Within PBEsol, CaLaPdCu (Amm2) (remark: without LO-TO splitting) is found to have a highest zone-center phonon frequency of 183 cm-1.
L12 Ni₃Co (biaxially strained by +2.4% in the (001) plane, cell otherwise fixed) was studied in MEAM (force field) (remark: without LO-TO splitting), where its highest zone-center phonon frequency equals 291 cm-1.
T2-MgAl₂C₂ (P3̄m1) was studied in r2SCAN (remark: without LO-TO splitting), where its highest zone-center phonon frequency equals 664 cm-1.
L12 Fe₃Ga was studied in optB86b-vdW (remark: without LO-TO splitting), where its highest zone-center phonon frequency equals 295 cm-1.